Computed values

LDA predicts that the (010) surface of Pt2GeSi (P21/m) (7.4 Å film) (remark: doubtful: it includes the strain energy of another functional's geometry) has a surface energy of 1.56 J/m².
PET-MAD-S 1.6 (machine-learned potential) predicts that the (100) surface plane of MgCdF4 (Cmmm, no. 65) (t_film = 13.9 Å) has a surface energy of 0.71 J/m².